DFT results

| Crystal | Symmetry | Case | Method | Remark | Result |
|---|---|---|---|---|---|
| V_O + H near the HfO2/GaN(0001) interface | - | 0.8 Å into amorphous HfO2 from interface 1 (Ga face, (0001), of GaN) | TASK | one site in one model; a metastable level in HSE06; the passivant doesn't stay bonded at the defect; includes a wider rearrangement of the stack; the same calculation in HSE06 missed its lab check | (+3/+2) charge transition level above the VBM of GaN 1.63 eV |
| Si2N2O | Cmc21 | vanadium (V, which isn't a vacancy) on Si's site, charge -1, spin 1, about C1 symmetry, nucleus: Si with 1 O at 1.64 Å and 3 N at 1.67 to 1.74 Å, 3.0 Å from the atom with the most spin, mean of 2 alike | DD-PBE0 on HSE06 geometries | the isotropic part lacks core polarization | isotropic HFCC of ²⁹Si -11.3 MHz; axial spin-dipolar term b of the ²⁹Si A-tensor (A∥ = a_iso + 2b) -0.79 MHz |
| amorphous In-Ga-Zn oxide (In:Ga:Zn = 2:1:2) | - | O atom (bonded to 3 In; 2.62 Å from the defect) at an O vacancy holding one H (charge -1; as H on metal; the missing O was bonded to 3 In and 1 Zn; nearest metals In at 1.8 Å, In at 2.2 Å, Zn at 2.2 Å, In at 2.3 Å and Zn at 3.7 Å) | LAK on r²SCAN geometries | such values missed their lab check; a learned potential made the glass; it may ionize in a larger cell; metals trap two of the electrons, and in HSE06 such forms are almost never as stable as charge +1 | nuclear quadrupole coupling constant C_Q of ¹⁷O 3.34 MHz |
| product-side complex on the gas-phase ligand-exchange pathway from SnH(CH3)3 + AlH3 to SnH2(CH3)2 + AlH2(CH3) | - | S = 0 | ωB97X-D3(BJ) | - | separation of the aluminum and carbon atoms between which the reaction forms a bond 1.96 Å; MBO(Al–C) for the bond formed during the reaction 1.06 |
| diamond-cubic Ge | Fd-3m | As on Ge's site next to In on Ge's site, in its lowest form at each charge | r2SCAN | - | V_rel (q = 0) 12.2 Å^3; strain derivative of the formation energy in charge state 0 under tensile biaxial strain in the (001) plane -71 meV/%; lowest slope of formation energy vs. tensile strain among defect orientations, uniaxial stress along [110], charge 0 -37 meV/%; strain sensitivity of the defect formation energy under [110] uniaxial tensile stress, signed maximum over orientations (q = 0) -33 meV/% |
| amorphous In-Ga-Zn-O (In:Ga:Zn = 1:4:1) | - | Zn atom (with a share of the trapped electrons; neighbours O at 1.90, 1.96 and 2.10 Å; nearest metal In at 2.61 Å; 3.37 Å from the defect) at interstitial H (charge -1; as a hydroxyl; nearest metals Ga at 2.2 Å, Ga at 2.7 Å, Ga at 2.7 Å, Ga at 2.8 Å and In at 3.0 Å) | r2SCAN | not checked against measurements; a learned potential made the glass; metals trap two of the electrons, and in HSE06 such forms are almost never as stable as charge +1; includes a lasting rearrangement of the glass; without the cell's charged background, about 0.2 eV higher per unit of positive charge; with the core hole its sign may differ | Zn 1s XPS binding energy shift (initial-state approximation) referenced to the mean of all Zn sites in the defect-free film 0.40 eV; defect-induced initial-state shift in the Zn 1s binding energy of the same atom 0.18 eV |
| β-Si3N4 (0001) with surface densities of 6.0 nm⁻² for OH and 6.0 nm⁻² for NH | - | C atom (bonded to 3 H and Al; one of 3 alike) of intact adsorbed AlMe3, surface coverage 0.67 nm⁻² | r²SCAN ΔSCF on r²SCAN+rVV10 geometries | its lab check passed, but had no case like this; the surface is metastable, as it has a lower form | BE(C 1s) relative to E_vac of the surface prior to adsorption (single-line experimental calibration) 288.48 eV |
| gas-phase reaction of Ta(CH3)3Cl2 with CH3C(O)OH to form Ta(CH3C(O)O)(CH3)3Cl by proton transfer and HCl elimination | - | - | ωB97M-V//ωB97X-D3(BJ) | this method missed its lab check on transition metals' reaction enthalpies | ΔH of reaction at 298 K 2.2 kJ/mol; reaction Gibbs energy Δ_rG at 100 °C and 1 bar 15.3 kJ/mol; reaction Gibbs energy Δ_rG at 200 °C and 1 bar 18.1 kJ/mol; reaction Gibbs energy Δ_rG at 300 °C and 1 bar 20.6 kJ/mol; reaction Gibbs energy Δ_rG at 400 °C and 1 bar 22.9 kJ/mol |
| GaAs (gallium arsenide) | - | Co interstitial defect (Co_{i}), charge +1, spin 1, about Td symmetry, nucleus: Co with 4 Ga at 2.57 Å and 6 As at 2.83 Å, part of the defect and with the most spin | HSE06 | transition-metal guests' couplings missed their lab check; the orbital term is left out, and may be large | principal component of A(⁵⁹Co) with the smallest absolute value -136 MHz; ⁵⁹Co principal A value (middle by magnitude) -136 MHz; principal value of A(⁵⁹Co) with the largest absolute value -136 MHz; cobalt-59 Fermi contact coupling due to core polarisation -238 MHz |
| amorphous indium-gallium oxide (1:2 In:Ga) | - | O atom (bonded to 1 In and 2 Ga; 2.72 Å from the defect) at interstitial H (charge -1; as a hydroxyl; nearest metals Ga at 2.4 Å, Ga at 2.5 Å, Ga at 2.5 Å, In at 2.9 Å and Ga at 3.2 Å) | r2SCAN | not checked against measurements; a learned potential made the glass; metals trap two of the electrons, and in HSE06 such forms are almost never as stable as charge +1; without the cell's charged background, about 0.2 eV higher per unit of positive charge; with the core hole its sign may differ | O 1s XPS binding energy shift (initial-state approximation) referenced to the mean of all O sites in the defect-free film -0.41 eV; defect-induced initial-state shift in the O 1s binding energy of the same atom 0.06 eV |
| bare anatase TiO2(101) | - | W atom (bonded to 6 C) of intact adsorbed W(CO)6, coverage 0.86 per nm² | r²SCAN on r²SCAN+rVV10 geometries | - | net Bader charge of the tungsten atom in the ground state 1.57 e; Bader atomic charge q(W) in the core-hole final state, hole charge counted 1.32 e; number of electrons gained by the adsorbate on core-hole formation from Bader analysis, which overestimates the charge transfer 0.07 |
| homogeneous gas-phase protolytic reaction between MoCl4 and H2O2 producing Mo(OOH)Cl3 and HCl | - | - | transition-state theory with Eckart tunneling on PW6B95-D3(BJ)//ωB97X-D3(BJ) | the same calculation in ωB97M-V missed its lab check on rates | log₁₀ of the second-order rate constant (cm³ molecule⁻¹ s⁻¹) in the infinite-pressure limit at 100 °C -15.9; log₁₀ of the second-order rate constant (cm³ molecule⁻¹ s⁻¹) in the infinite-pressure limit at 200 °C -15.5; log₁₀ of the second-order rate constant (cm³ molecule⁻¹ s⁻¹) in the infinite-pressure limit at 300 °C -15.2; log₁₀ of the second-order rate constant (cm³ molecule⁻¹ s⁻¹) in the infinite-pressure limit at 400 °C -14.9 |
| unmodified silver (111) | - | ordered monolayer of the phosphonic acid C12H11O3P (R-PO(OH)2 → RPO3H* + ½ H2, R = biphenyl-4-yl) | rev-vdW-DF2 | this kind of calculation missed its lab check | packing density with the lowest energy per molecule among 3.47, 3.97 and 4.63 4.63 molecules/nm² |
| RhSi (rhodium silicide) | P213 | B20 structure, uniaxial tension along [110] | r2SCAN | - | E (small strain) 259 GPa |
| Pd2Si (palladium silicide) | P-62m | Zr diffusion by exchange with a vacancy, Pd sublattice, paired with V_Pd, rich limits at the elemental references or the onset of spontaneous vacancy formation, other compounds not considered | r2SCAN | this method missed its lab check; the whole cell distorts, so it may depend on the cell's size; diffusion in real samples may be far faster | Pd-rich activation energy for diffusion via equilibrium vacancies 2.84 eV; Si-rich activation energy for diffusion via equilibrium vacancies 1.80 eV |
| hydroxyl-terminated α-Al2O3(0001) (15.3 μ-OH/nm²) | - | band of the C-O stretch of CO bonded to Ru (the higher in wavenumber of 2 such; one mode per cell) at the reacting site after the step Ru(chd)(CO)3 → Ru(chd)(CO)2* + CO (chd = 1,3-cyclohexadiene), in-plane cell area of 1.4 nm² | rev-vdW-DF2 | such values missed their lab check in r2SCAN+rVV10; the product may have lower forms | vibrational frequency in the harmonic approximation 1963 cm⁻¹ |
| Si3H8 adsorbed on the Ni/Si-terminated (111) surface of NiSi precovered with 1.3 iPr-amd per nm² | - | 1.54 nm² cell, iPr-amd: N,N'-diisopropylacetamidinate | rev-vdW-DF2 | an adsorbed state may be short-lived; only a state on top of the layer, and a chemisorbed one may have been missed; it may split as it lands | q_ads (Bader) -0.03 e; change in surface work function after adsorption 0.19 eV; wavenumber of the stiffest harmonic adsorbate mode 2159 cm⁻¹ |
| interstitial H in amorphous In-Mg-O with an In/Mg atomic ratio of 5/1 | - | sample #5 (145 atoms), Fermi level at the CBM, relative to ½H2 | HSE06 | a learned potential made the glass; the activation energy is too high, to judge by measurements on In-Ga-Zn oxides | formation plus migration energy for long-range diffusion, from the lowest-energy site, charge state +1 -0.46 eV |
| (Zn + F)-doped rutile TiO2 (16-f.u. cell, 1 Ti replaced with Zn, 2 O replaced with F) | - | Cm symmetry, lowest in energy of the configurations tested, zero-stress cell, axes as in ideal rutile (a ≤ b), single domain at constant strain and 0 K | PBEsol | the same calculation in r2SCAN+rVV10 missed its lab check; functionals disagree on whether it's polar; seems to include a switch that may be irreversible; the cell is polar, so this may be a frozen ferroelectric's response; undoped rutile TiO2 comes out much too soft | relative permittivity ε_r in the c direction from the D–E chord between ±1 MV/cm 296; P(1 MV/cm) − P(0) along c in the stiffer sense 18.01 μC cm⁻²; U_stored (1 MV/cm, E ∥ c, stiffer polarity) 7.70 J/cm³; change in c-axis polarization on applying 1 MV/cm along c with the softer polarity 34.25 μC cm⁻²; stored energy density W at E = 1 MV/cm (E ∥ c, softer sense) 7.70 J/cm³ |
| Ta substituting for Co at the coincidence interface of Si-terminated CoSi2(111) with Ta-terminated WC-type TaN(0001) | - | Γ = 1/0.86 atoms/nm², 7:12 interface supercell, twisted by 10.9°, TaN lattice strained -2.2% and -2.2% | r2SCAN | not checked against measurements; an idealized interface, with no sites tried inside the TaN | segregation energy from its most stable form, off the lattice sites beside an empty Co site, in bulk CoSi2 (negative if bound) (most stable site) -1.54 eV |
| AlSc | Pm-3m | neutral Al vacancy (VAl) | optB86b-vdW on r²SCAN geometries | not checked against measurements | defect formation energy with the Al chemical potential set to bulk Al 1.44 eV |
| KTaO3 (potassium tantalate) | Pm-3m | cubic perovskite, (001)[110] shear, remaining stress components relaxed | r2SCAN | past the first instability in r2SCAN | shear stress (true) at 49% applied shear strain 37.2 GPa |
| defect complex of an oxygen vacancy and an added nitrogen atom near the a-Al2O3/a-InGaZnO4 heterointerface | - | in the amorphous Al2O3, 2.0 Å away from interface 2 | TASK | one site in one model; shallow levels aren't counted; the passivant doesn't stay bonded at the defect; includes a wider rearrangement of the stack; a more oxidized form may be more stable; a charge that is stable in HSE06 wasn't tried in r2SCAN; its depth differs with its charge | stable defect charge at E_F − E_V = 0, with E_V that of a-InGaZnO4 5 e |
| uncoated rutile-phase SnO2(110) | - | ordered monolayer of the phosphonic acid C8H19O3P (R-PO(OH)2 → RPO3H* + H*, R = octyl, H* on a surface anion), 2-molecule cell, 3.11 molecules/nm² | r²SCAN+rVV10 on rev-vdW-DF2 geometries | this kind of calculation missed its lab check; sensitive to the slab's thickness; such changes were mostly too negative; a proton has passed between the heads, so the equation gives their average form | surface-dipole contribution to the work function change on coating (vacuum-level step, no band bending) -1.42 eV |
| hexagonal lanthanum oxide | - | Al-N pair (AlLa–NO), charge 0, spin 1/2, on the O site with 6 La at a mean 2.73 Å, about Cs symmetry, nucleus: Al with 4 O at 1.79 to 1.81 Å, part of the defect, 3.57 Å from the atom with the most spin | HSE06 | this charge is never the stable one; the isotropic part lacks core polarization | smallest-magnitude principal component of A(²⁷Al) -1.00 MHz; ²⁷Al principal hyperfine constant A_ii (middle in magnitude) -2.14 MHz; principal ²⁷Al hyperfine coupling of largest magnitude -2.24 MHz |
| carbon on the oxygen site with added hydrogen near the interface of a-Al2O3 on a-InGaZn4O7 | - | in the amorphous Al2O3, 0.3 Å away from interface 1 | HISS | one site in one model; shallow levels aren't counted; the passivant doesn't stay bonded at the defect; a nearby site is lower; a lower state of another sort isn't counted; includes a wider rearrangement of the stack | stable defect charge at E_F − E_V = 0, with E_V that of a-InGaZn4O7 7 e; equilibrium defect charge in the n-type limit, E_F = E_C of amorphous InGaZn4O7 -1 e |
| gas-phase dissociative electron attachment e⁻ + V(NtBu)I3 → V(NtBu)I2⁻ + I | - | - | r²SCAN-D4//ωB97X-D3(BJ) | not checked against measurements; the double hybrid and the other functionals disagree | thermochemical threshold E_th(0 K) 0.15 eV |
| Hf-doped (11-22)[1-100] symmetric tilt GB in hcp Ru | - | one impurity atom per 0.95 nm² | PBEsol | only its sign in r2SCAN was checked against measurements | solute-induced change in the work of separation per solute atom in the Rice-Wang model, lowest-energy site on either fracture surface (negative = embrittling) -0.74 eV |
| amorphous gallium-zinc oxide (1:2 Ga:Zn) | - | O atom (bonded to 1 Ga and 3 Zn; 3.43 Å from the defect) at an O vacancy holding one H (charge +1; as H on metal; the missing O was bonded to 1 Ga and 2 Zn; nearest metals Ga at 1.7 Å, Zn at 1.9 Å, Zn at 3.3 Å, Zn at 3.3 Å and Ga at 3.3 Å) | LAK on r²SCAN geometries | such values missed their lab check; a learned potential made the glass | nuclear quadrupole coupling constant C_Q of ¹⁷O -2.00 MHz |
| non-crystalline InGaZnO4 | - | O atom (neighbours Ga at 1.82 Å (which has 4 O), Ga at 1.89 Å (4 O), In at 2.12 Å (6 O); 2.58 Å from the defect) at interstitial H (charge -1; as H on metal; nearest metals Ga at 1.7 Å, Zn at 1.7 Å, Zn at 2.7 Å, Ga at 3.3 Å and Ga at 3.3 Å) | r2SCAN | not checked against measurements; a learned potential made the glass; usually not the lowest form at this charge; includes a lasting rearrangement of the glass; without the cell's charged background, about 0.2 eV higher per unit of positive charge; with the core hole its sign may differ | O 1s XPS binding energy shift (initial-state approximation) referenced to the mean of all O sites in the defect-free film -0.34 eV; defect-induced initial-state shift in the O 1s binding energy of the same atom -0.43 eV |
| bare Rh(111) | - | ordered monolayer of the phosphonic acid C10H6F17O3P (R-PO(OH)2 → RPO3* + H2, R = 1H,1H,2H,2H-perfluorodecyl), 2.68 molecules per nm², 1 per cell | rev-vdW-DF2 | this kind of calculation missed its lab check; such tilts were far too large | chain tilt with respect to the substrate normal 47 degrees |
| Si (silicon) | - | Bi-S pair (BiSi–SSi), q = 0, point group Cs, approximately C_3v | PBEsol at r²SCAN's lattice | - | ⟨d(S–Si)⟩ (defect S, 3 neighbors, 64-site cell, 1 k-point) 2.318 Å |